## orthorhombic MgGeN2 (Pna21), Ti substituting for Ge, 1 in 8
optB88-vdW results
remark: doubtful: it includes the strain energy of another functional's geometry
substitution energy E<sub>sub</sub>: -2.97 eV

## ScRh<sub>2</sub>Ni (P4/mmm), Ir at the Rh position (IrRh), 1/16 substitution
SCAN+rVV10 results
remark: doubtful: it includes the strain energy of another functional's geometry
substitution energy E<sub>sub</sub>: -0.08 eV

## Ta<sub>3</sub>Al<sub>2</sub>C (P4<sub>1</sub>32), Ge at the C position (GeC), 1/4 substitution
PBEsol results
substitution energy E<sub>sub</sub>: 3.18 eV

## SrSnO<sub>3</sub> (Imma), Ti at the Sr position (TiSr), 1/8 substitution
r2SCAN+rVV10+SOC results
substitution energy E<sub>sub</sub>: 3.37 eV

## Ti2MoAlC2 (P63mc), In substituting for Al, 1 in 8
HSE06 results
substitution energy E<sub>sub</sub>: 0.55 eV

## Zr<sub>2</sub>TiSe<sub>3</sub>Te<sub>3</sub> (Cm), Bi at the Se position (BiSe) (next to 3 Zr), 1/9 substitution
rVV10 results
substitution energy E<sub>sub</sub>: 2.25 eV

## CsCl-type VRu, Pb at the vanadium position (Pb<sub>V</sub>), 1/16 substitution
r²SCAN results
substitution energy E<sub>sub</sub>: 1.87 eV

## VPt2S6 (P-3m1), Cr substituting for V, 1 in 4
rVV10 results
substitution energy E<sub>sub</sub>: 0.64 eV

## Ti<sub>4</sub>Sn<sub>2</sub>CP (P-3m1), Si at the C position (SiC), 1/4 substitution
PET-OMat-S (machine-learned potential) results
substitution energy E<sub>sub</sub>: 1.61 eV

## ScZrP2 (P4/mmm), Sb substituting for P (next to 2 Sc and 4 Zr), 1 in 16
r²SCAN results
substitution energy E<sub>sub</sub>: 2.04 eV

## BaMgPt<sub>2</sub>Al (I-4m2), Pd at the Pt position (PdPt), 1/10 substitution
PBEsol results
substitution energy E<sub>sub</sub>: 0.50 eV

## IrN2 (P21/c), Sr substituting for Ir, 1 in 12
r²SCAN results
remark: doubtful: it includes the strain energy of another functional's geometry
substitution energy E<sub>sub</sub>: 1.28 eV

## WMoTe<sub>4</sub>, Ta at the W position (TaW) in a sheet, 1/6 substitution
PBEsol results
remark: doubtful
substitution energy E<sub>sub</sub>: -0.66 eV

## Ge<sub>3</sub>P<sub>4</sub> (P-43m), B at the Ge position (BGe), 1/24 substitution
r²SCAN results
substitution energy E<sub>sub</sub>: 0.81 eV

## AuTeH (P-1), I at the Te position (ITe), 1/12 substitution
PET-MAD-S 1.6 (machine-learned potential) results
remark: doubtful: it includes the strain energy of another functional's geometry
substitution energy E<sub>sub</sub>: 0.21 eV

## CaTiF<sub>6</sub> (C2/m), Sr at the Ca position (SrCa), 1/4 substitution
HSE06 results
remark: doubtful: it includes the strain energy of another functional's geometry
substitution energy E<sub>sub</sub>: 0.25 eV